crystal  space group  system  method  remark  result
WAsI  Pm  -3% biaxial strain in the (001) plane  r2SCAN+rVV10  -  average DOS within approximately ±0.4 eV of the Fermi level 0.461 states/eV per atom
Ti-Ta-W-Co compound Ti2TaWCo8  R3m  -  PBE  -  average DOS within approximately ±0.4 eV of the Fermi level 1.526 states/eV per atom; spin polarisation near the Fermi level -9.91 %; maximum spin magnetic moment on a single atom 0.442 μ_B
Hf2ZrC3  Cmcm  -  PBE  -  average DOS within approximately ±0.4 eV of the Fermi level 0.141 states/eV per atom
palladium nickel telluride (Pd5NiTe6)  P-3m1  -2.25% uniaxial strain along [0001]  WC  -  average DOS within approximately ±0.4 eV of the Fermi level 0.586 states/eV per atom
Cu3 S1 Se2  Cmcm  -  r2SCAN  -  average DOS within approximately ±0.4 eV of the Fermi level 0.330 states/eV per atom
Fe-Pt-Ni compound FePt2Ni9  P4/mmm  -  PBEsol  -  average DOS within approximately ±0.4 eV of the Fermi level 1.290 states/eV per atom; spin polarisation near the Fermi level -56.14 %; maximum spin magnetic moment on a single atom 2.954 μ_B
titanium tin molybdenum sulfide (Ti2SnMoS8)  C2/m  -  PBE  -  average DOS within approximately ±0.4 eV of the Fermi level 0.410 states/eV per atom
Co-In compound CoIn2  C2/c  -  PW91  doubtful  average DOS within approximately ±0.4 eV of the Fermi level 0.818 states/eV per atom
titanium niobium oxide (TiNbO4)  Pmma  -1.5% uniaxial strain along [010]  r2SCAN  doubtful: the average over energy may be far from the value at the Fermi level itself, and can even change the other way  average DOS within approximately ±0.4 eV of the Fermi level 0.602 states/eV per atom
niobium nitride (Nb5N6)  P63/mcm  +1% biaxial strain in the (11-20) plane  PBEsol  doubtful  average DOS within approximately ±0.4 eV of the Fermi level 0.291 states/eV per atom
Br2 Li1 N2 Sc1  P21/c  -  PBEsol  -  average DOS within approximately ±0.4 eV of the Fermi level 0.344 states/eV per atom
Mo-Al compound MoAl2  I41/amd  -1% biaxial strain in the (001) plane  PBE  -  average DOS within approximately ±0.4 eV of the Fermi level 0.775 states/eV per atom; total energy per atom referenced to zero strain 1.200 meV/atom; average of the two in-plane principal stresses (tension taken as positive) -1.379 GPa
HfTi5N6  P-1  +2.4% biaxial strain in the (100) plane, other dimensions held  r2SCAN  -  average DOS within approximately ±0.4 eV of the Fermi level 0.410 states/eV per atom; total energy per atom referenced to zero strain 23.56 meV/atom; average of the two in-plane principal stresses (tension taken as positive) 14.66 GPa
Fe2 Ge1 S4  Fd-3m  -  RPBE  -  average DOS within approximately ±0.4 eV of the Fermi level 0.496 states/eV per atom
zirconium titanium niobium nitride (Zr4Ti2NbN7)  R-3m  -0.5% biaxial strain in the (0001) plane  PBE  -  average DOS within approximately ±0.4 eV of the Fermi level 0.393 states/eV per atom; total energy per atom referenced to zero strain 0.732 meV/atom; average of the two in-plane principal stresses (tension taken as positive) -2.152 GPa
vanadium cobalt silicide (VCoSi)  Pnma  -1% biaxial strain in the (001) plane  PBE  -  average DOS within approximately ±0.4 eV of the Fermi level 0.779 states/eV per atom; total energy per atom referenced to zero strain 2.937 meV/atom; average of the two in-plane principal stresses (tension taken as positive) -3.860 GPa
Mo2TiN3  P2/m  -  PBEsol  -  average DOS within approximately ±0.4 eV of the Fermi level 0.618 states/eV per atom
NiAu2O4  I41/a  +0.5% biaxial strain in the (001) plane  PBE  doubtful  average DOS within approximately ±0.4 eV of the Fermi level 0.427 states/eV per atom
indium silver oxide (InAgO)  Pma2  -1.6% uniaxial strain along [010]  rev-vdW-DF2  -  average DOS within approximately ±0.4 eV of the Fermi level 0.149 states/eV per atom; total energy per atom referenced to zero strain 0.348 meV/atom; σ (uniaxial, tension positive) -0.308 GPa
tungsten molybdenum nitride (WMo2N3)  C2/m  +1.8% shear strain between [100] and [010]  PBEsol  -  average DOS within approximately ±0.4 eV of the Fermi level 0.453 states/eV per atom; total energy per atom referenced to zero strain 2.734 meV/atom; τ 4.972 GPa
zirconium tantalum cobalt silicide (Zr2TaCo2Si3)  Cmc21  -  PBEsol  -  average DOS within approximately ±0.4 eV of the Fermi level 0.645 states/eV per atom
lead germanide (PbGe5)  C2/m  +1.5% uniaxial strain along [100]  LAK  -  average DOS within approximately ±0.4 eV of the Fermi level 0.161 states/eV per atom
Ge3 H1 Sr5  I4/mcm  -  r2SCAN  doubtful  average DOS within approximately ±0.4 eV of the Fermi level 0.470 states/eV per atom
ordered Hf0.25Zr0.25Ti0.5Si2  Amm2  -1% biaxial strain in the (001) plane  PBEsol  -  average DOS within approximately ±0.4 eV of the Fermi level 0.260 states/eV per atom; total energy per atom referenced to zero strain 3.227 meV/atom; average of the two in-plane principal stresses (tension taken as positive) -3.386 GPa
manganese carbide (Mn5C2)  C2/c  +3% biaxial strain in the (001) plane  PBE  -  average DOS within approximately ±0.4 eV of the Fermi level 1.149 states/eV per atom
HfZrTi2Te8  P2/m  -  optB88-vdW  doubtful  average DOS within approximately ±0.4 eV of the Fermi level 0.377 states/eV per atom
Chevrel-phase Mo6SnS8  -  +1.6% uniaxial strain along [0001]  LDA  doubtful  average DOS within approximately ±0.4 eV of the Fermi level 0.466 states/eV per atom
tungsten molybdenum oxide (W2MoO9)  P4/mmm  at 4 GPa  PBEsol  -  average DOS within approximately ±0.4 eV of the Fermi level 0.214 states/eV per atom
zirconium vanadium sulfide (ZrVS4)  P-3m1  -  r2SCAN  -  average DOS within approximately ±0.4 eV of the Fermi level 0.370 states/eV per atom; spin polarisation near the Fermi level 82.73 %; maximum spin magnetic moment on a single atom 1.246 μ_B
TaVN2  P-6  -  RPBE  doubtful  average DOS within approximately ±0.4 eV of the Fermi level 0.233 states/eV per atom
strontium silver copper oxide (Sr4AgCuO8)  C2/m  -3% biaxial strain in the (001) plane  vdW-DF-C09  doubtful  average DOS within approximately ±0.4 eV of the Fermi level 0.338 states/eV per atom
o-ZrRuP  -  -0.5% uniaxial strain along [001]  PBEsol  -  average DOS within approximately ±0.4 eV of the Fermi level 0.542 states/eV per atom; total energy per atom referenced to zero strain 0.316 meV/atom; σ (uniaxial, tension positive) -1.491 GPa